Calculated properties

CaSc4O6 in Cmcm, neutral oxygen-site vacancy by r2SCAN meta-GGA → net moment change per monovacancy (ΔM_vac) 0.00 μ_B
Zr26Pd27Sn27 in F-43m, neutral tin-site vacancy by r2SCAN meta-GGA → net moment change per monovacancy (ΔM_vac) 0.00 μ_B
Zr6Al4N3 in Cmcm, neutral aluminum-site vacancy by r2SCAN meta-GGA → net moment change per monovacancy (ΔM_vac) 0.00 μ_B
Ag3Hg(AsO4)Te in P2_13, neutral silver-site vacancy by r2SCAN meta-GGA → net moment change per monovacancy (ΔM_vac) 0.81 μ_B